First-principles data

crystal, space group, method, result
Mg4V4Cr5Cu4Zn3Sn4, C2/m, r²SCAN, mean atomic volume 16.0 A^3/atom
InMoO3, R3c, r2SCAN+U, B0 187 GPa